DFT results

crystal; space group; method; result
V₆SnGe; Amm2; DFT (r2SCAN); "field gradient Vzz (Sn) 0.90 ×10²¹ V/m²; field gradient's asymmetry (Sn) 0.30; field gradient Vzz (Ge) -1.95 ×10²¹ V/m²; field gradient's asymmetry (Ge) 0.34; quadrupole coupling size (Ge) 9.26 MHz; highest NQR line (Ge) 1.53 MHz"
TlCdInBr₄; P2₁/m; r²SCAN+rVV10; "field gradient Vzz (Tl) 6.29 ×10²¹ V/m²; field gradient's asymmetry (Tl) 0.90; field gradient Vzz (Cd) 4.17 ×10²¹ V/m²; field gradient's asymmetry (Cd) 0.10; field gradient Vzz (In) -1.93 ×10²¹ V/m²; field gradient's asymmetry (In) 0.84"
LiTlUBr6; P-31c; r²SCAN+U; "field gradient Vzz (Li) -0.007 ×10²¹ V/m²; field gradient's asymmetry (Li) 0.00; quadrupole coupling size (Li) 0.0070 MHz; highest NQR line (Li) 0.0035 MHz; field gradient Vzz (Tl) -2.67 ×10²¹ V/m²; field gradient's asymmetry (Tl) 0.00"
Ca₂ZnIn₃; Cm; DFT (r2SCAN); "field gradient Vzz (Zn) 2.77 ×10²¹ V/m²; field gradient's asymmetry (Zn) 0.07; quadrupole coupling size (Zn) 8.18 MHz; highest NQR line (Zn) 2.45 MHz"